NaLiSc2Te4 in I-4 / DFT-PBEsol / static dielectric constant κ 8.4
NaRhS2 in P-3m1 / DFT-PBEsol / electron effective mass m* 0.36 m_0
Ag2Ga2S3Te in C2, -1.5% biaxial strain in the (010) plane / DFT-PBEsol (remark: without LO-TO splitting) / top zone-centre optical mode 343 cm^-1
AgAlS2 in Pna21, external pressure of 2 GPa / DFT-PBEsol / softest optical mode frequency at q = 0 (negative if unstable) 34.77 cm^-1 / average ε∞ 6.145 / mean long-wavelength refractive index 2.479; vs lab value: AgAlS2 (chalcopyrite, I-42d) at ambient pressure: refractive index 2.3
NaInZrF6 in P312 / G0W0+BSE / binding energy of the lowest Q = 0 exciton 1.280 eV / photon energy of the first optically allowed exciton resonance 6.393 eV / n_BSE(589 nm) 1.592
ScCoNiB2 in I-4m2 / DFT-HSE06 / electronic density of states near the Fermi level (within about 0.2 eV) 0.245 states/eV per atom / Hill shear modulus 160.1 GPa / VRH Young's modulus 386.0 GPa / elastic stiffness coefficient c11 412.7 GPa / elastic stiffness coefficient c12 146.9 GPa / elastic stiffness coefficient c13 127.1 GPa
ordered Mg0.8Zn0.2Te in R3m / AM05 / mean atomic volume 32.7 Å^3/atom
NiGaAs in F-43m / DFT-PBEsol / formation enthalpy -0.31 eV/atom
Ta3NbV2C6 in P4mm / OFR2 / mean atomic volume 10.5 Å^3/atom
Ba2NiLi in R3m / DFT-PBEsol / softest optical mode frequency at q = 0 (negative if unstable) 43.14 cm^-1
Ti2AgCu in P4mm, at the lattice parameters of Hf2AgCu / DFT-HSE06 / electronic density of states near the Fermi level (within about 0.2 eV) 0.535 states/eV per atom / Fermi velocity averaged over the Fermi surface 4.112 10⁵ m/s
TaRuIrAl in Pmmm / DFT-HSE06 / electronic density of states near the Fermi level (within about 0.2 eV) 0.344 states/eV per atom / Fermi velocity averaged over the Fermi surface 5.991 10⁵ m/s